DFT results

When MnTiF6 [Fm-3m] is calculated with optB88-vdW, the hole mass (harmonic mean over directions) is 1.540 m_e and the largest spin moment on one atom is 4.527 μB.
When C4H8N10O8 [P-1] is calculated with HSE06+D3(BJ) (remark: doubtful), the hole mass (harmonic mean over directions) is 6.624 m_e.
We ran DFT-LDA on AuGaBrI<sub>3</sub> [P1, No. 1] and found that its hole mass (harmonic mean over directions) is 0.527 m_e.
We ran DFT (r2SCAN) on ferroelectric lithium metatantalate (sheared by +2.25% between the [0001] and [11-20] axes) (remark: doubtful) and found that its hole mass (harmonic mean over directions) is 2.100 m_e.
We ran DFT (PBEsol) on ScAuV<sub>2</sub>O<sub>7</sub> [C2, No. 5] (remark: doubtful) and found that its hole mass (harmonic mean over directions) is 1.931 m_e.
When XeC<sub>2</sub>O<sub>4</sub>F<sub>2</sub> [C2/m, No. 12] (at 6 GPa) is calculated with rVV10 (remark: doubtful), the hole mass (harmonic mean over directions) is 2.626 m_e.
When CS2 [P42/mnm] is calculated with DFT-LDA (remark: doubtful), the hole mass (harmonic mean over directions) is 0.933 m_e.
We ran r²SCAN+D3(BJ) on C<sub>9</sub>H<sub>14</sub>Cl<sub>6</sub>N<sub>2</sub>O<sub>4</sub> [P2<sub>1</sub>, No. 4] (remark: doubtful) and found that its hole mass (harmonic mean over directions) is 7.818 m_e.
When SrCu<sub>2</sub>S<sub>2</sub> [I4/mmm, No. 139] is calculated with optB88-vdW, the hole mass (harmonic mean over directions) is 1.294 m_e, the shear modulus (Hill average) is 29.00 GPa, the Young's modulus (Hill average) is 76.96 GPa, the elastic constant C11 is 141.7 GPa and the elastic constant C12 is 28.40 GPa.
When coesite (SiO2) [C2/c] (-1.6% uniaxial strain along [001]) is calculated with DFT (PBEsol), the hole mass (harmonic mean over directions) is 3.373 m_e, the energy relative to the unstrained cell is 1.245 meV/atom and the uniaxial stress, positive in tension is -1.840 GPa.
We ran DFT-LDA on C<sub>6</sub>H<sub>2</sub>Br<sub>4</sub> [P2<sub>1</sub>/c, No. 14] (constrained to the C<sub>6</sub>H<sub>2</sub>Cl<sub>4</sub> lattice) and found that its hole mass (harmonic mean over directions) is 3.262 m_e.
We ran TASK on ZrSSe [P6<sub>3</sub>mc, No. 186] (constrained to the SnSSe lattice) and found that its hole mass (harmonic mean over directions) is 0.463 m_e.
When LiLuNiSn [F-43m, No. 216] is calculated with DFT (r2SCAN), the hole mass (harmonic mean over directions) is 0.256 m_e.
When In<sub>2</sub>TaNbO<sub>8</sub> [P2, No. 3] is calculated with DFT-LDA, the hole mass (harmonic mean over directions) is 1.908 m_e.
We ran DFT (PBEsol) on SbIn<sub>3</sub>Se<sub>6</sub> [P2<sub>1</sub>/m, No. 11] and found that its hole mass (harmonic mean over directions) is 1.630 m_e.
When NiSe<sub>5</sub>SF<sub>2</sub> [P1, No. 1] is calculated with rev-vdW-DF2, the hole mass (harmonic mean over directions) is 0.663 m_e.